Calculated properties

Task: estimate the GLLB-SC result for ScIn2GaN4 (space group P3m1).
Answer: hole mass (harmonic mean over directions) 0.620 m_e